First-principles data

When F(O) (next to 5 La and 1 Si) in La3N3O4Si2 (Immm) (12.5% F doping) is calculated with PBE, the theoretical widest gap near the Fermi level is 0.967 eV and the theoretical gap between filled and empty levels is 0.000 eV. When Ti(V) in YVO4 (yttrium orthovanadate) (I4_1/amd) (site fraction 1/6) is calculated with LDA, the theoretical widest gap near the Fermi level is 2.846 eV and the theoretical gap between filled and empty levels is 0.000 eV. When undoped YVO4 (I41/amd) is measured, the band gap is 3.8 eV.